Calculated properties

TiB2 on diamond(110) by r2SCAN meta-GGA => interface energy 3.90 J/m²
interface between Ni3Si and InAlAs2(001) by r2SCAN meta-GGA => interface energy 1.48 J/m²
interface between NbPt2 and β-Ga2O3(-201) by r2SCAN meta-GGA => interface energy 1.52 J/m²
interface between Pt2Sn3 and 4H-SiC(000-1) by r2SCAN meta-GGA => interface energy 1.17 J/m²
interface between La and O-terminated diamond(100) by r2SCAN meta-GGA => interface energy -6.48 J/m²
interface between Hf3Si2 and β-Ga2O3(001) by r2SCAN meta-GGA => interface energy -2.03 J/m²
interface between Y2C and 6H-SiC(0001) by r2SCAN meta-GGA => interface energy 1.13 J/m²
Zr5Si3 on BeTe(110) by r2SCAN meta-GGA => interface energy 0.12 J/m²
interface between YGa2 and 6H-SiC(000-1) by r2SCAN meta-GGA => interface energy 1.70 J/m²
interface between CrP2 and β-Ga2O3(001) by r2SCAN meta-GGA => interface energy 1.13 J/m²
ZrOs on Ge(110) by r2SCAN meta-GGA => interface energy 0.47 J/m²
interface between Ni3Sn4 and AlP(001) by r2SCAN meta-GGA => interface energy 1.12 J/m²
Sc3CoC4 on GaN(0001) by r2SCAN meta-GGA => interface energy -0.41 J/m²
interface between Hf5Si3 and Si(100), with H segregated at the interface by r2SCAN meta-GGA => interface energy 0.91 J/m²
Dy on β-Ga2O3(001) by r2SCAN meta-GGA => interface energy -5.22 J/m²
interface between InP3 and SiGe(100) by r2SCAN meta-GGA => interface energy 0.41 J/m²
ZrNi2Si2 on SiGe(110) by r2SCAN meta-GGA => interface energy 1.35 J/m²
interface between Y5Si3 and In2AsP(001) by r2SCAN meta-GGA => interface energy -1.38 J/m²
interface between YIn and SiGe(110) by r2SCAN meta-GGA => interface energy -0.27 J/m²
Ru2Si on InP(110) by r2SCAN meta-GGA => interface energy 0.94 J/m²
interface between Ti2Pd and AlSb(110) by r2SCAN meta-GGA => interface energy 0.38 J/m²
interface between La5Si3 and BeTe(001) by r2SCAN meta-GGA => interface energy -1.40 J/m²
ZrIr3 on ZnO(10-10) by r2SCAN meta-GGA => interface energy 0.43 J/m²
interface between OsB2 and 4H-SiC(0001) by r2SCAN meta-GGA => interface energy 1.77 J/m²